Computed values

SnFe4Hf2C (P4/mmm, no. 123) by DFT-PBEsol → crystal density 11.63 g/cm^3, nearest-neighbor distance averaged over all atoms 2.515 Å, a-axis lattice constant 4.143 Å, length of lattice vector c 5.917 Å, Hf-site bond distance averaged over the first neighbor shell 2.654 Å
ordered Sn0.5Si0.5O2 (C2221, no. 20) by DFT-PBE → crystal density 3.352 g/cm^3, nearest-neighbor distance averaged over all atoms 1.700 Å, a-axis lattice constant 7.425 Å, unit cell dimension b 7.431 Å, length of lattice vector c 7.570 Å, mean Sn-site bond distance (CN = 4) 1.952 Å